First-principles data

| Formula | Space group | Functional | Shortest distance from N to its first shell of neighbours [Å] | Longest distance from N to its first shell of neighbours [Å] |
|---|---|---|---|---|
| ordered Sc<sub>0.75</sub>Al<sub>0.25</sub>N | #10 | r2SCAN | 2.112 | 2.266 |
| Ga<sub>2</sub>B<sub>3</sub>N<sub>5</sub> | #8 | HSE06 | 1.539 | 1.673 |